Crystal, Case, Functional, Remark, log10 of the Eyring rate constant per bond (s⁻¹) at 80 °C and 1 M etchant
oxidation of the Si–Sn bond in the SiGeSn cluster model SiH2(OH)-SnH3 by H2O2 in aqueous solution, "3 further explicit waters, etchant at 1 mol/L, multistep oxidation", ωB97M-V/SMD//B3LYP-D4, this method missed its lab check; the change with temperature is unreliable, 0.1